crystal, space group, method, energy of formation [eV per atom]
Au2BiP2, Cmcm, r²SCAN, -0.13
BaCaGe, Pnma, r²SCAN, -0.72
orthorhombic FeCo₁₄Ni, No. 38, r²SCAN, 0.01
TlCo2CrCl8, R-3, r2SCAN+U+rVV10, -1.14
tetragonal Th₄Si₂AsSe, No. 139, r2SCAN+rVV10, -1.26
tetragonal MgInAl₂, No. 99, r²SCAN, 0.05
tetragonal ordered Mg₀.₅Zn₀.₅Pt, No. 139, r²SCAN, -0.78
hexagonal Y₂MnGa₃, No. 194, r²SCAN, -0.58
trigonal Rb₂SnF₆, No. 164, r²SCAN, -3.00
trigonal AmTc₂O₈, No. 164, r2SCAN+rVV10, -1.93
Ag2CuGeTe4, I-4, r2SCAN+rVV10, -0.07
monoclinic Na₂Li₂IrO₄, No. 12, r²SCAN, -1.56